Within r2SCAN+U, ZnNiF4 [Cmmm] is found to have an elastic constant (C11) of 208 GPa, an elastic constant (C12) of 33.3 GPa, an elastic constant (C13) of 97.6 GPa, an elastic constant (C22) of 229 GPa, an elastic constant (C23) of 95.6 GPa and an elastic constant (C33) of 216 GPa.